Simulation summary

| Crystal | Symmetry | Case | Theory | Remark | Result |
|---|---|---|---|---|---|
| Nb3V3As2 | R32, rhombohedral | - | PET-OMAD-S (machine-learned potential) | - | bulk modulus 174 GPa |
| Si2CGe | P3m1, trigonal | neutral C-site vacancy, pure-element reservoirs, 36-atom supercell | PBEsol | doubtful | defect formation energy -2.6 eV |